DFT results

| Crystal | Space group | System | Method | EF − EV at 300 K [eV] | Fraction of dopant charge compensated by intrinsic defects [%] |
|---|---|---|---|---|---|
| beta-Ga2O3 | C2/m | density: 18, kelvin: 300, masses: electron 0.26 hole 7.56 | the equilibrium of free and self-trapped holes | 1.07 | 99 |